Calculated properties

crystal; symmetry; case; functional; remark; lowest optical phonon at the zone centre (negative if imaginary) [cm⁻¹]
beta′-AuZn; -; sheared by +4.5% between the [001] and [110] axes; MACE-MPA-0 (machine-learned potential); -; 107.7
CoCuInAl; P4mm; -; PET-OMat-S (machine-learned potential); -; 101.2
trigonal Te; P3121; at 8 GPa; LDA; doubtful; -30.89
Ga2AlAs3; P3m1; -; PBEsol; -; 56.43